First-principles data

With MACE-MPA-0 (machine-learned potential), we obtain for Ba3Y2O6 (I4/mmm) a ΔE_f of -3.08 eV atom⁻¹.

Calculations on a tellurium-on-antimony substitution (site 3 of 3) in triclinic In8As3Sb5 (P-1, no. 2) (dopant: Te, 20%) with DFT (LDA) yield a density of states N(E) averaged over approximately E_F ± 0.4 eV of 0.502 states/eV per atom.

Calculations on the orthorhombic Ti5WRu6 (001) surface (Immm, no. 71) (19.4-Å-thick slab) with DFT-HSE06 yield a density of states N(E) averaged over approximately E_F ± 0.2 eV of 0.412 states/eV per atom.

With DFT-r2SCAN, we obtain for the cubic MoCo2Al (110) surface (Fm-3m, no. 225) (8.2-Å-thick slab) a surface energy σ of 2.63 J/m2.

With DFT-PBEsol, we obtain for rhombohedral YSc2Pd4In (R-3m, no. 166) a density of states N(E) averaged over approximately E_F ± 0.4 eV of 0.591 states/eV per atom.

With DFT-HSE06, we obtain for the orthorhombic NaIO3 (100) surface (Pnma, no. 62) (12.8-Å-thick slab) a calculated lowest direct bandgap of 5.021 eV.

Calculations on monoclinic NbPtS3Te (Pm, no. 6) with DFT (LDA) yield a density of states N(E) averaged over approximately E_F ± 0.4 eV of 0.415 states/eV per atom.

With DFT-HSE06, we obtain for the (010) surface of MgZnS2 (Pnma) (5.5 Å film) a surface energy σ of 0.73 J/m2.